First-principles data

crystal & symmetry & system & theory & remark & maximum zone-center phonon frequency (no LO-TO splitting) [1/cm] \\
\hline
KNa2P & Fm-3m & - & HSE12 & without LO-TO splitting & 171 \\
GaRh3 & No. 221 & - & HSEsol+SOC & without LO-TO splitting & 242 \\
LiTiRuBi & F-43m & - & PET-OMat-S+D3(BJ) (machine-learned potential) & without LO-TO splitting & 390 \\
In2N5Sc2Y & No. 12 & - & r²SCAN & without LO-TO splitting & 593 \\
CHf3Si & No. 221 & - & HSE06 & without LO-TO splitting & 598 \\
ZrTi2Pt3Si3 & P3m1 & -1% biaxial strain in the (0001) plane & r²SCAN & without LO-TO splitting & 334 \\
PtNi3Al4 & Cmmm & - & PBEsol & without LO-TO splitting & 388 \\
B19 PtTi & - & (001) in-plane biaxial strain of +2%, no out-of-plane cell relaxation & r²SCAN & without LO-TO splitting & 227 \\